Calculated properties

## cubic AlSc (Pm-3m, cubic), unsupported (110) film with a thickness of 0.95 nm, made, thickness of 4 atomic planes
r2SCAN results
remark: not checked against measurements
E − E_bulk per atom at 0 K: 0.338 eV atom⁻¹
excess energy per unit nominal surface area at 0 K: 1.35 J/m²

## cubic AlIr (Pm-3m, cubic), freestanding 2.44-nm-diameter nanowire oriented along the [100] direction, 104 atoms per unit cell, composition Al52Ir52
r2SCAN results
remark: not checked against measurements
E − E_bulk per atom at 0 K: 0.351 eV atom⁻¹
excess energy per unit nominal surface area at 0 K: 2.55 J/m²

## tetragonal AlTi (P4/mmm, tetragonal), freestanding 1.14-nm-diameter nanowire oriented along the [110] direction, indexed to the four-atom unit cell, 18 atoms per translational repeat, i.e. Al9Ti9
RPBE on rescaled r²SCAN geometries results
remark: not checked against measurements
E − E_bulk per atom at 0 K: 0.644 eV atom⁻¹
excess energy per unit nominal surface area at 0 K: 1.80 J/m²

## hexagonal Ti (P6_3/mmc, hexagonal), unsupported (10-10) film with a thickness of 0.51 nm, made, 4-atomic-layer slab, Ti-terminated on both sides with an unrelaxed first interlayer spacing of 0.85 Å
RPBE on rescaled r²SCAN geometries results
remark: not checked against measurements
E − E_bulk per atom at 0 K: 0.816 eV atom⁻¹
excess energy per unit nominal surface area at 0 K: 1.88 J/m²